[HSE06] HfSe2S (space group #11): calculated direct gap Eg^dir = 1.55 eV, calculated band gap in the presence of spin-orbit coupling = 1.25 eV, theoretical density = 6.35 g/cm³, E_compound − E_competing phases = 2 meV atom⁻¹
[HSE06] SmMoO4Cl (space group #12) (remark: 4f levels left out): calculated direct gap Eg^dir = 4.42 eV, calculated band gap in the presence of spin-orbit coupling = 4.04 eV
[HSE06] MgHg4S5 (space group I-4m2): calculated direct gap Eg^dir = 0.93 eV, theoretical density = 6.49 g/cm³, E_compound − E_competing phases = 6 meV atom⁻¹
[HSE06] CuAl2AsSe2 (space group I-4m2): calculated direct gap Eg^dir = 1.85 eV
[HSE06] SrCuN (space group #62): calculated direct gap Eg^dir = 1.14 eV
[HSE06] Al5As3Se3 (space group #8): calculated direct gap Eg^dir = 1.91 eV, calculated band gap in the presence of spin-orbit coupling = 1.81 eV, theoretical density = 3.74 g/cm³, E_compound − E_competing phases = 24 meV atom⁻¹
[r2SCAN] Ba2InGaO5 (space group #74): calculated direct gap Eg^dir = 2.11 eV
[HSE06] BaV2O6 (barium metavanadate) (space group #60): calculated direct gap Eg^dir = 3.47 eV
[HSE06] Mn4Sb2O9 (space group #165): calculated direct gap Eg^dir = 2.24 eV
[HSE06] orthorhombic CaVO3 (space group #62): calculated direct gap Eg^dir = 2.03 eV
[HSE06] MgGa2GeN4 (space group #31): calculated direct gap Eg^dir = 3.64 eV, theoretical density = 5.27 g/cm³, E_compound − E_competing phases = 3 meV atom⁻¹
[HSEsol] Ag2CuPTe4 (space group #31): calculated direct gap Eg^dir = 0.40 eV, calculated band gap in the presence of spin-orbit coupling = 0.26 eV, theoretical density = 6.14 g/cm³, E_compound − E_competing phases = 70 meV atom⁻¹